First-principles data

r²SCAN run on InCuBa2S4 [No. 14] finished: volume per atom = 25.9 Å3/atom
r2SCAN+U run on Ga2MnSrO6 [No. 15] finished: volume per atom = 12.9 Å3/atom
r²SCAN run on Ti4Mn6AlGe [Amm2] finished: volume per atom = 14.6 Å3/atom
r2SCAN+rVV10 run on VBi2LiO6 [No. 9] finished: volume per atom = 14.4 Å3/atom